Simulation summary

fluorinated rutile SnO2(110), with 4.7 terminal F and 4.7 bridging F per nm², recoil ejection of F from the surface, kick along the outward normal to the F atom, which has 1 F-Sn bond to the surface and is outermost, 1.29 nm² cell at 0 K, one trajectory after a recoil of 4.687 eV; r2SCAN molecular dynamics; local magnetic moment in the atomic spheres of the F at 8.31 fs: 0.00 μ_B; local magnetic moment in the atomic spheres of the F at 19.38 fs: 0.00 μ_B; local magnetic moment in the atomic spheres of the F at 35.59 fs: 0.52 μ_B; local magnetic moment in the atomic spheres of the F at 56.59 fs: 0.68 μ_B
one Cs atom on a perfect InSe monolayer without a substrate; rev-vdW-DF2 on r2SCAN+rVV10 geometries (remark: not checked against measurements); ΔE‡ for passage through the sheet, relative to the landing site: 3.00 eV
RP Ba4Ti3O10, (001) film at 0% in-plane biaxial strain, SG Fmm2, lattice vectors along the undistorted RP cell, a ≤ b; r2SCAN+rVV10 (remark: not checked against measurements); lattice parameter a: 4.015 Å; unit-cell edge length b: 4.015 Å; unit cell parameter c: 29.117 Å; unit-cell volume per formula unit (V/Z): 234.67 Å³; ⟨B–X–B⟩ angle (B = octahedral cation, X = bridging anion): 174.2 °
P substituting for Sc at the coincidence interface of Al3Sc(111) with Si-terminated 3C-SiC(111), substituting on the most compressed Sc site, one solute atom per 1.16 nm², matched at 4:13 surface cells, rotated by 13.9°, SiC strained by 4.1% and 4.1%; r²SCAN (remark: not checked against measurements; an idealized interface, with no sites tried inside the SiC); bulk-to-segregation-site energy difference for the solute, substitutional in bulk Al3Sc as reference (negative = exothermic segregation): -2.11 eV
2H-phase MoS2 (P63/mmc) with 3.12% Re-for-Mo substitution (dopant concentration 5.8×10²⁰ cm⁻³), ordered uncharged dopants in a bulk layered crystal, r2SCAN+rVV10-optimized lattice of the undoped material, spin-orbit effects ignored; LAK on r2SCAN+rVV10 geometries (remark: the same calculation in HSE06 missed its lab check; the sampled k-points may miss some valleys); m*_opt (undoped host + jellium, same electron concentration): 0.714 mₑ; unscreened Drude plasma energy with the dopants replaced by jellium at the same free-electron density: 1.05 eV
GaN(10-10) with one NH2 on each top Ga and one H on each top N, after adsorption of 4.1 HF per nm², removal of one surface atom as NH3(g), 0.99 nm² surface cell; r2SCAN+rVV10 (remark: not checked against measurements; an upper bound); ΔE_removal at the most favorable site found, with any ligands drawn from the surface: 0.62 eV
NH2/NH-terminated β-Si3N4(10-10) (4.5 NH2/nm², 4.5 NH/nm²), etch step (*N)2SiF2 + H2O(g) → (*N)SiF2(OH) + *NH (H2O breaking the Si-N back bond; once the site has reacted with 1 HF), 1.32 nm² surface cell; transition-state theory on r2SCAN+rVV10 (remark: this method missed its lab check on barriers; a lower path may exist); log₁₀ of the barrier-crossing rate (s⁻¹ per free site) from the gas phase at 250 °C and 1 Torr: -9.8; log₁₀ of the barrier-crossing rate (s⁻¹ per free site) from the gas phase at 600 °C and 1 Torr: -5.1; log10 of the rate constant in s⁻¹ for passage from the adsorbed state through the TS at 25 °C: -19.4; log10 of the rate constant in s⁻¹ for passage from the adsorbed state through the TS at 250 °C: -6.1; log10 of the rate constant in s⁻¹ for passage from the adsorbed state through the TS at 600 °C: 1.0
gallium phosphide GaP, Si_Ga–Si_Ga, defect charge of 0; r²SCAN; Bader charge of one P atom 4.4 Å from the defect center: -0.84 e; Bader charge of one Ga atom 4.6 Å from the defect center: 0.80 e; Ga Bader charge (mean of 2 atoms, 4.9 Å from defect centre): 0.79 e; Bader charge of one Ga atom 5.3 Å from the defect center: 0.79 e
indium zinc oxide (amorphous, 1 In per 3 Zn), O atom (bonded to 2 In and 2 Zn; 3.10 Å from the defect) at interstitial H (charge +1; as a hydroxyl; nearest metals Zn at 2.3 Å, Zn at 2.5 Å, In at 2.8 Å, In at 2.8 Å and In at 3.0 Å); r²SCAN (remark: not checked against measurements; a learned potential made the glass; includes a lasting rearrangement of the glass; without the cell's charged background, about 0.2 eV higher per unit of positive charge; with the core hole its sign may differ); initial-state chemical shift of the O 1s binding energy from its mean in the defect-free film: 0.28 eV; O 1s binding energy shift in the initial-state approximation, relative to the same atom without the defect: 0.15 eV
reaction MoCp(CO)2(NO)* → MoCp(CO)(NO)* + CO* on Mo(110) precovered with 6.8 O per nm², surface cell area 1.75 nm²; harmonic transition-state theory on optB88-vdW//rev-vdW-DF2 (remark: the same calculation in rev-vdW-DF2 missed its lab check on clean surfaces' barriers; the barrier may be too high, as the path starts above the reactants' lowest state; may be too fast, as any rise to the separated fragments isn't counted); log₁₀ of the reaction probability per gas-surface collision at 300 °C, without blocking by the layer: 0.0
4H-SiC in P63mc, Sc on Si's site next to interstitial O, in its lowest form at each charge; HSE (remark: not checked against measurements); relaxation volume for q = -1, EF at the VBM: 19.0 Å³; V_rel (q = -1, EF = CBM): 18.6 Å³; dΔE_f/dε for (001) in-plane biaxial strain (positive in tension), q = -1, εF = 0 at the VBM: -645 meV/%; strain sensitivity of the defect formation energy under [100] uniaxial tensile stress, signed minimum over orientations (q = -1, Fermi level at VBM): -317 meV/%; max. dE_f/dε over orientations (uniaxial stress ∥ [100], tensile ε > 0, q = -1, EF = E_VBM): -133 meV/%
hafnon (HfSiO4), Er_Hf; r2SCAN with HSE06 band edges + a polaron self-interaction correction (remark: the host's gap may be too narrow; this method missed its lab check; 4f levels left out); acceptor level (0/-) above Ev: 0.88 eV; acceptor level (0/-) below Ec: 6.36 eV
La atom inserted into amorphous Ti38B25N37, initially placed in the largest voids and relaxed, averaged over sites; PBEsol on r2SCAN geometries (remark: the same calculation in r2SCAN missed its lab check; a learned potential made the glass; other atoms move most in some hops; single hops understate the barrier to diffusion); lowest single-hop migration barrier: 2.02 eV; solution energy at the transition state of the lowest-barrier hop (bulk La reference): 1.54 eV
pristine AlN(10-10), ordered monolayer of the amine C8H19N (R-NH2 → RNH2*, R = octyl), coverage 3.24 molecules nm⁻², 1 per surface cell; optB88-vdW on rev-vdW-DF2 geometries (remark: this kind of calculation missed its lab check; such changes were mostly too negative; protons moved, so the layer isn't quite the equation's product); coating-induced work function change Δφ from the vacuum level shift under flat-band conditions: -0.34 eV
gaseous ReS, name: rhenium monosulfide; G0W0@ωB97X-D3(BJ)//ωB97X-D3(BJ) (remark: not checked against measurements; a ground state's spin is unsure); electron binding energy of occupied level 7, numbered downward from the highest with degenerate levels taken together: 11.5 eV; electron binding energy of occupied level 8, numbered downward from the highest with degenerate levels taken together: 19.7 eV; electron binding energy of occupied level 9, numbered downward from the highest with degenerate levels taken together: 20.3 eV
bare, unpassivated (001) surface of the C54 polymorph of TiSi2, C atom (in C8H24N4Ta; bonded to 3 H and N; one of 7 alike) of reacted Ta(NMe2)5 (split into C8H24N4Ta (on Si and Ti) and C2H6N (on Ti)), adsorbed at an areal density of 0.64/nm²; PBEsol ΔSCF on r2SCAN+rVV10 geometries (remark: not checked against measurements; the thin slab distorts; the surface is metastable, as it has a lower form; other products may be lower); C 1s BE shift (adsorbate-free surface WF added, ref. C bonded to 3 H and N in PDMAT gas): -1.29 eV
WO3 (amorphous), reaction W-O + H2S → W-SH + H-O of one molecule with one W-O bond, at a typical W–O–W linkage of 124°, breaking bond 1.81 Å, target W bonded to 4 O, leaving O to 2 W; r2SCAN+rVV10 (remark: a learned potential made the glass; its cells are open ones, with large voids); ZPE correction to the energy of the reactant complex (relative to the isolated molecule and pristine glass): 0.10 eV
a single Au adatom on bare InAs(110); transition-state theory on r2SCAN+rVV10 (remark: this method missed its lab check on barriers; the adatom is metastable, as it's lower once it enters or rearranges the surface; a lower route may have been missed; the saddle lies beneath the surface; the program warned about an electronic state; the prefactor is assumed, and may be tenfold off); rate constant k_hop(25 °C) per path, second easiest direction: 0.0022 s⁻¹; rate constant k_hop(100 °C) per path, second easiest direction: 2.0 s⁻¹; rate constant k_hop(250 °C) per path, second easiest direction: 4800 s⁻¹; rate constant k_hop(400 °C) per path, second easiest direction: 350000 s⁻¹
single Fe atom adsorbed on Pd(100); RPBE (remark: the same calculation in r2SCAN+rVV10 missed its lab check on barriers; the slab's magnetism may be an artefact); Ed (hopping, easiest direction): 1.014 eV; exchange-mechanism migration barrier of the adatom at the surface: 0.515 eV
ordered Hf0.5Zr0.5O2 in #7, Si_Hf–N_O, polar orthorhombic phase, Hf and Zr in alternate (001) planes, charge +2, at a 4-fold site of O, C1 symmetry, atom: the defect's Si, with 3 O and 1 N as neighbours; r²SCAN; Einstein wavenumber ν̃_E in the stiffest direction with the remaining atoms held fixed: 665 cm^-1; middle principal Einstein frequency of the atom with the rest of the lattice held fixed: 584 cm^-1; ν̃_E (softest axis, all other atoms fixed): 524 cm^-1
orthorhombic Hf0.5Zr0.5O2 sandwiched between two TiN(111) electrodes with 5.6 extra O/nm², O atom (bonded to 2 Hf at 2.02 to 2.15 Å and 1 Zr at 2.03 Å; 3.1 Å from the defect's centre; 4.2 Å into the orthorhombic Hf0.5Zr0.5O2 from the electrode's outer plane that the polarization points away from) at Si on Zr's site (3.2 Å into the orthorhombic Hf0.5Zr0.5O2 from the electrode's outer plane that the polarization points away from) in a stack; r2SCAN ΔSCF (remark: atoms' shifts narrowly missed their lab check; one small model of the interface; the oxide has a head-to-head domain wall; the shift's zero is unsure by a few tenths of an eV); O 1s core-level shift from the average 3–5.5 Å-from-metal line of undefected orthorhombic Hf0.5Zr0.5O2: -0.63 eV
perovskite PbTiO3 with 6 Zr for Ti in 8 formula units, one quasi-random cell, stress-free; GGA-PBEsol (remark: not checked against measurements); ΔEf w.r.t. 0.25 PbTiO3 + 0.75 PbZrO3 (both perovskite): 35.6 meV per formula unit
an interstitial O at the 180° domain wall on (100) in polar orthorhombic (Pca21) HfO2, with the tetragonal pattern reversed and the polar layers in register, charge -2, defect at (0, 0, 0.5) of the non-polar parent's cell, one defect per 51 Å² of wall, wall moving with oxygen crossing the cation plane; PBEsol on r2SCAN+rVV10 geometries (remark: not checked against measurements); energy barrier for moving the defect-free domain wall over the same wall area: 0.103 eV
Mg-doped m-Hf0.5Zr0.5O2 (space group P21/c), 3.12 cat.% Mg, with 1.56% compensating and 1.56% uncompensated vacancies on the O sites, relaxed lattice parameters and positions (zero stress), one Zr16Hf15MgO62 SQS, no configurational averaging; r2SCAN+rVV10; ρ: 7.738 g/cc; effective polar phonon frequency ω_eff: 349 cm^-1